First-principles data

Crystal & Space group & Case & Method & Remark & Result \\
\hline
orthorhombic Zn$_2$Ag$_2$La & No. 69 & - & LDA & - & average DOS within approximately ±0.4 eV of the Fermi level 0.708 states/eV per atom \\
Ir4Ni2AlIn5 & I4/mmm & - & HSEsol & - & average DOS within approximately ±0.4 eV of the Fermi level 0.201 states/eV per atom \\
Sc6CuAuIn4 & I4/mmm & -3% biaxial strain in the (001) plane & r²SCAN+D3(BJ)-ATM & - & average DOS within approximately ±0.4 eV of the Fermi level 0.793 states/eV per atom; mean in-plane stress (negative in compression) -2.073 GPa \\
monoclinic Ge$_5$C & No. 4 & under uniaxial strain of +1.5% in the [010] direction & HISS & doubtful: it relaxed to a cell whose proportions differ from the given one's by over 8% & average DOS within approximately ±0.4 eV of the Fermi level 0.049 states/eV per atom; E$_{strained}$ − E$_{unstrained}$ 1.118 meV atom⁻¹; σ (uniaxial, tension positive) 1.458 GPa \\
tetragonal Pt$_{10}$RhIr & No. 139 & at 3 GPa & HSEsol & - & average DOS within approximately ±0.4 eV of the Fermi level 1.073 states/eV per atom \\
cubic ordered GaSb$_{0.75}$P$_{0.25}$ & No. 215 & - & PBEsol & - & average DOS within approximately ±0.4 eV of the Fermi level 0.058 states/eV per atom \\
trigonal Al$_2$MgPt$_9$ & No. 164 & keeping the Pt$_9$Al$_2$Ga lattice & r2SCAN & - & average DOS within approximately ±0.4 eV of the Fermi level 0.609 states/eV per atom \\
rhombohedral Ga$_2$Pb$_6$Ca$_3$Sr & No. 160 & - & vdW-DF & doubtful & average DOS within approximately ±0.4 eV of the Fermi level 0.559 states/eV per atom \\
tetragonal HgZnZr$_2$Sc$_8$ & No. 139 & - & LDA (VWN) & - & average DOS within approximately ±0.4 eV of the Fermi level 1.440 states/eV per atom \\
orthorhombic InNi$_2$Sc & No. 71 & - & PBEsol & doubtful: the average over energy may be far from the value at the Fermi level itself, and can even change the other way & average DOS within approximately ±0.4 eV of the Fermi level 0.665 states/eV per atom \\
orthorhombic LiPdSc$_2$ & No. 71 & - & HISS & - & average DOS within approximately ±0.4 eV of the Fermi level 0.617 states/eV per atom \\
monoclinic V$_2$TiZrS$_8$ & No. 12 & - & LDA & - & average DOS within approximately ±0.4 eV of the Fermi level 0.639 states/eV per atom; spin polarization near the Fermi level 29.64 %; largest atomic spin magnetic moment 0.603 μB \\
cubic SnY$_3$As$_4$ & No. 221 & - & r2SCAN & - & average DOS within approximately ±0.4 eV of the Fermi level 0.213 states/eV per atom; mixing enthalpy with respect to Fm$\bar{3}$m SnAs and Fm$\bar{3}$m YAs 74.14 meV atom⁻¹ \\
AlAu & P-3m1 & 2 + 2 superlattice & MS2 & - & average DOS within approximately ±0.4 eV of the Fermi level 0.359 states/eV per atom \\
orthorhombic AgPtC$_4$N$_4$ & No. 63 & keeping the NiAgC$_4$N$_4$ lattice & LDA & - & average DOS within approximately ±0.4 eV of the Fermi level 0.275 states/eV per atom \\
tetragonal Al$_6$Co$_4$NbTa & No. 139 & - & r2SCAN & - & average DOS within approximately ±0.4 eV of the Fermi level 0.485 states/eV per atom; max. Γ phonon freq. (computed cell) 407.7 cm^-1; mixing enthalpy with respect to P4/mmm NbCo$_2$Al$_3$ and P4/mmm TaCo$_2$Al$_3$ 1.567 meV atom⁻¹ \\
monoclinic NbTaHfC$_2$ & No. 5 & - & optB88-vdW & - & average DOS within approximately ±0.4 eV of the Fermi level 0.341 states/eV per atom \\
hexagonal Nb$_5$TaN$_6$ & No. 189 & - & rMS-RPBEl & - & average DOS within approximately ±0.4 eV of the Fermi level 0.203 states/eV per atom \\
orthorhombic YSrSi$_2$ & No. 38 & - & LDA & - & average DOS within approximately ±0.4 eV of the Fermi level 0.585 states/eV per atom; mixing enthalpy with respect to Cmcm YSi and Cmcm SrSi 99.95 meV atom⁻¹ \\
orthorhombic In$_3$Pd$_3$Pt$_3$Sc$_2$Zr & No. 44 & - & r²SCAN+D3(BJ) & - & average DOS within approximately ±0.4 eV of the Fermi level 0.480 states/eV per atom \\
trigonal Pt$_5$S$_3$Se$_5$Te$_2$ & No. 156 & at 6 GPa & BEEF-vdW & - & average DOS within approximately ±0.4 eV of the Fermi level 0.302 states/eV per atom \\
orthorhombic NiIrSc$_2$ & No. 65 & - & TM & - & average DOS within approximately ±0.4 eV of the Fermi level 0.535 states/eV per atom \\
tetragonal AlWV$_4$ & No. 123 & - & WC & - & average DOS within approximately ±0.4 eV of the Fermi level 0.983 states/eV per atom \\
orthorhombic NiCuLa$_3$ & No. 63 & - & rev-vdW-DF2 & - & average DOS within approximately ±0.4 eV of the Fermi level 1.195 states/eV per atom \\